Task: estimate the r2SCAN+rVV10 result for a shorted capacitor of tetragonal (P4mm) BaTiO3 (001) between O-ended IrO2(110) electrodes (11 cation planes thick, ending in TiO2, rutile IrO2 strained to fit the film, abrupt single-domain model, polarity named as it started, at the interface that the polarization points toward) (remark: not checked against measurements; the film didn't stay uniform, so its phase and any polarization are only the starting ones).
Answer: areal density of contacts from the film's Ti to the electrode's O 6.4 per nm², shortest length of contacts from the film's Ti to the electrode's O 1.86 Å, mean length of contacts from the film's Ti to the electrode's O 2.04 Å, areal density of contacts from the film's O to the electrode's Ir 5.1 per nm², shortest length of contacts from the film's O to the electrode's Ir 2.02 Å and mean length of contacts from the film's O to the electrode's Ir 2.04 Å